Computed values

DFT (PBE) predicts that ordered SnS1.25Se0.75 [R3m] (under biaxial strain of +1.6% in the (0001) plane, other dimensions fixed) has a m_e* of 0.37 m_0.